{"compound": "NiAu", "system": "(001) thin film, about 14 Å thick, with Cu for the outermost Au", "method": "GGA-PBEsol", "electronic DOS in a window of about ±0.2 eV centered on the Fermi energy [states/eV per atom]": 0.972, "spin polarisation in the vicinity of the Fermi level [%]": -53.25, "maximum site-projected spin moment [Bohr magnetons]": 0.445}
{"compound": "Au₂Zn₂In(100)", "space_group": "P4/mbm", "system": "7.8 Å film", "method": "HISS+SOC", "electronic DOS in a window of about ±0.2 eV centered on the Fermi energy [states/eV per atom]": 0.281}
{"compound": "WMo", "system": "(100) film, about 8 Å thick, with Ru for the outermost Mo", "method": "GGA-PBEsol", "electronic DOS in a window of about ±0.2 eV centered on the Fermi energy [states/eV per atom]": 0.992}
{"compound": "Ta₂Nb₇(010)", "space_group": "C2/m", "system": "9.3 Å film", "method": "HISS", "remark": "doubtful", "electronic DOS in a window of about ±0.2 eV centered on the Fermi energy [states/eV per atom]": 1.066}
{"compound": "LaPtPdIn", "system": "(101̄0) thin film, about 8 Å thick, with Lu for the outermost La", "method": "GGA-PBEsol", "electronic DOS in a window of about ±0.2 eV centered on the Fermi energy [states/eV per atom]": 0.588}
{"compound": "ordered Mg₀.₅Zn₀.₅Pd", "space_group": "P4/mmm", "method": "GGA-PBEsol", "electronic DOS in a window of about ±0.2 eV centered on the Fermi energy [states/eV per atom]": 0.239, "Fermi-surface average of vF [10⁵ m/s]": 9.986, "Hill shear modulus [GPa]": 49.08, "Young's modulus (Voigt–Reuss–Hill average) [GPa]": 130.8, "C11 [GPa]": 197.0, "C12 [GPa]": 80.45}
{"compound": "NiSn₆Bi(110)", "space_group": "C2/m", "system": "3.4 Å film", "method": "HSE", "electronic DOS in a window of about ±0.2 eV centered on the Fermi energy [states/eV per atom]": 0.462}
{"compound": "Pd₅Sn(110)", "space_group": "Cmme", "system": "4.5 Å film", "method": "HSE", "electronic DOS in a window of about ±0.2 eV centered on the Fermi energy [states/eV per atom]": 0.501}
{"compound": "Au₆AgIn₂", "system": "(100) thin film, about 9 Å thick, with Sn for the outermost In", "method": "GGA-PBEsol", "electronic DOS in a window of about ±0.2 eV centered on the Fermi energy [states/eV per atom]": 0.344}
{"compound": "MgSc₄Ag", "system": "(101) thin film, about 13 Å thick, with Zr for the outermost Sc", "method": "HSE", "electronic DOS in a window of about ±0.2 eV centered on the Fermi energy [states/eV per atom]": 0.786}
{"compound": "SrPdP(112̄0)", "space_group": "P6̄m2", "system": "8.2 Å film", "method": "r²SCAN", "electronic DOS in a window of about ±0.2 eV centered on the Fermi energy [states/eV per atom]": 0.646}
{"compound": "TiMo₂Ga₂(100)", "space_group": "P4/mbm", "system": "16.7 Å film", "method": "HSE", "electronic DOS in a window of about ±0.2 eV centered on the Fermi energy [states/eV per atom]": 0.427}
{"compound": "Ag₅Sn", "space_group": "Cmmm", "method": "r²SCAN", "electronic DOS in a window of about ±0.2 eV centered on the Fermi energy [states/eV per atom]": 0.276}
{"compound": "LaRhSn₃(100)", "space_group": "I4mm", "system": "4.7 Å film", "method": "r²SCAN", "remark": "doubtful", "electronic DOS in a window of about ±0.2 eV centered on the Fermi energy [states/eV per atom]": 0.766}
{"compound": "MnCu₂Ga(110)", "space_group": "Fm3̄m", "system": "6.2 Å film", "method": "GGA-PBEsol", "electronic DOS in a window of about ±0.2 eV centered on the Fermi energy [states/eV per atom]": 0.433, "maximum site-projected spin moment [Bohr magnetons]": 3.678}
{"compound": "Ti₂IrSi₂", "space_group": "C2/m", "method": "GGA-PBEsol", "electronic DOS in a window of about ±0.2 eV centered on the Fermi energy [states/eV per atom]": 0.672, "Hill shear modulus [GPa]": 87.74, "Young's modulus (Voigt–Reuss–Hill average) [GPa]": 226.6, "Poisson's ratio (Hill)": 0.291, "longitudinal sound velocity vl (polycrystalline) [km/s]": 6.197, "polycrystalline transverse sound velocity [km/s]": 3.361}
{"compound": "V₅GaAl₂(100)", "space_group": "I4/mmm", "system": "9.1 Å film", "method": "DFT-LDA", "electronic DOS in a window of about ±0.2 eV centered on the Fermi energy [states/eV per atom]": 0.908}
{"compound": "Ta2Nb2Mn", "space_group": "I4/mmm", "method": "vdW-DF-cx", "electronic DOS in a window of about ±0.2 eV centered on the Fermi energy [states/eV per atom]": 0.811}
{"compound": "BaAu₃Si", "space_group": "R3m", "method": "DFT-LDA", "electronic DOS in a window of about ±0.2 eV centered on the Fermi energy [states/eV per atom]": 0.304}
{"compound": "Mg₄La₂PtCu(010)", "space_group": "Amm2", "system": "8.7 Å film", "method": "mBEEF", "remark": "doubtful", "electronic DOS in a window of about ±0.2 eV centered on the Fermi energy [states/eV per atom]": 0.664}
{"compound": "U₂Co₃Si(101̄0)", "space_group": "P6₃/mmc", "system": "4.4 Å film", "method": "DFT-LDA", "electronic DOS in a window of about ±0.2 eV centered on the Fermi energy [states/eV per atom]": 2.012, "spin polarisation in the vicinity of the Fermi level [%]": 38.82, "maximum site-projected spin moment [Bohr magnetons]": 1.502}
{"compound": "BaGa₂Ge₂", "space_group": "I4/mmm", "method": "r²SCAN", "electronic DOS in a window of about ±0.2 eV centered on the Fermi energy [states/eV per atom]": 0.326}
{"compound": "Zr₃Co₂Cu₃(101̄0)", "space_group": "P6̄2m", "system": "17.0 Å film", "method": "DFT-LDA", "electronic DOS in a window of about ±0.2 eV centered on the Fermi energy [states/eV per atom]": 0.900}
{"compound": "RuCoGaGe(110)", "space_group": "F4̄3m", "system": "6.2 Å film", "method": "r²SCAN", "electronic DOS in a window of about ±0.2 eV centered on the Fermi energy [states/eV per atom]": 0.664}